First-principles data

Calculations on tetragonal Hf3Ru2Pd (No. 123) with r²SCAN yield a bulk modulus K of 188 GPa. With r²SCAN, we obtain for tetragonal FeNi5Cu2 (No. 139) a bulk modulus K of 199 GPa. Calculations on hexagonal PrMgGa (No. 189) with r²SCAN yield a bulk modulus K of 58 GPa. Calculations on tetragonal ScMg2Zr (No. 99) with r²SCAN yield a bulk modulus K of 56 GPa. With r²SCAN, we obtain for tetragonal MgRhSn4 (No. 140) a bulk modulus K of 70 GPa. With r²SCAN, we obtain for rhombohedral NiPd3As8 (No. 148) a bulk modulus K of 123 GPa. Calculations on K2Pb2O3 (I213) with r²SCAN yield a bulk modulus K of 24 GPa. With r²SCAN, we obtain for hexagonal ScTi3 (No. 194) a bulk modulus K of 88 GPa.